N on O's site near the interface of amorphous Al2O3 on amorphous InGaZn4O7, 0.8 Å into the amorphous Al2O3 from interface 1, at a site bonded to 2 Al + 1 Zn by TASK (remark: one site in one model; shallow levels aren't counted) -> lowest-formation-energy charge state with the Fermi level at the valence band edge of amorphous InGaZn$_{4}$O$_{7}$ 0.00 e, most stable charge state when E$_{F}$ lies at the CBM of a-InGaZn$_{4}$O$_{7}$ -1 e